Formula	Space group	Theory	Diffusion Monte Carlo correction to the cohesive energy [eV per atom]
AlAsO3	R-3	diffusion Monte Carlo on cohesion (with LDA's fixed nodes, against r2SCAN)	0.01
NH3 (ammonia)	#198	diffusion Monte Carlo on cohesion (with LDA's fixed nodes, against r2SCAN+rVV10)	0.00
Ba4Sr2Y3Sb3O18	P1	diffusion Monte Carlo on cohesion (with LDA's fixed nodes, against r2SCAN)	0.05
Mg2SiSe4	Pnma	diffusion Monte Carlo on cohesion (with LDA's fixed nodes, against r2SCAN)	-0.01
BaAl2Te2Se2	Cccm	diffusion Monte Carlo on cohesion (with LDA's fixed nodes, against r2SCAN)	0.08
RbAlF4	P4/mbm	diffusion Monte Carlo on cohesion (with LDA's fixed nodes, against r2SCAN)	0.07
Al2SiTe	#122	diffusion Monte Carlo on cohesion (with LDA's fixed nodes, against r2SCAN+rVV10)	-0.14
SiSeS	C2/m	diffusion Monte Carlo on cohesion (with LDA's fixed nodes, against r2SCAN+rVV10)	-0.13
As2Se5	Fdd2	diffusion Monte Carlo on cohesion (with LDA's fixed nodes, against r2SCAN)	-0.06
CsTe4	#57	diffusion Monte Carlo on cohesion (with LDA's fixed nodes, against r2SCAN+rVV10)	-0.13
BaZrN2	#129	diffusion Monte Carlo on cohesion (with LDA's fixed nodes, against r2SCAN)	0.00
NaSrAs	#189	diffusion Monte Carlo on cohesion (with LDA's fixed nodes, against r2SCAN+rVV10)	-0.18
C12TeF10	P21	diffusion Monte Carlo on cohesion (with LDA's fixed nodes, against r2SCAN+rVV10)	-0.11
TeO3	R-3c	diffusion Monte Carlo on cohesion (with LDA's fixed nodes, against r2SCAN+rVV10)	-0.52
RbSrI3	#63	diffusion Monte Carlo on cohesion (with LDA's fixed nodes, against r2SCAN)	0.11
normal spinel magnesium aluminate	-	diffusion Monte Carlo on cohesion (with LDA's fixed nodes, against r2SCAN)	-0.04